indium phosphide, substitutional zirconium impurity at the indium site, charge +1, atom: In with 4 P at 2.55 to 2.60 Å, 4.2 Å from the defect | r2SCAN ΔSCF (remark: such values missed their lab check, which had only other elements; one k-point can split like atoms by about 0.3 eV) | In 3d core-electron binding energy shift (ΔCEBE) relative to the pristine lattice: 0.28 eV | initial-state component of the indium 3d XPS chemical shift, referenced to the defect-free host: 0.29 eV | final-state contribution to the In 3d core-level shift relative to the perfect crystal: -0.01 eV
molybdenum [Im3̄m, cubic], F off-centre on a vacant Mo site, periodic simulation cell of 108 sites | r²SCAN (remark: not checked against measurements) | site preference energy over interstitial F (positive when the interstitial is less stable, any replaced atom going to the bulk): 0.39 eV
an adatom of Hf on free-standing monolayer h-BN | dielectric-dependent range-separated hybrid r2SCAN (remark: the conduction band edge is a weakly bound state; such values missed their lab check) | transition level ε(0/+) measured down from the CBM: 4.24 eV | transition level ε(-/0) measured down from the CBM: 1.07 eV
gas-phase reaction [Zn(OSiMe3)2]2 → 2 Zn(OSiMe3)2 | ωB97M-V//PBE0-D3(BJ) (remark: not checked against measurements) | Δ_dissH(298 K): 166.2 kJ/mol | Δ_rG (298 K, 1 bar): 97 kJ/mol | Δ_rG (500 K, 1 bar): 46 kJ/mol | Δ_rG (700 K, 1 bar): -4 kJ/mol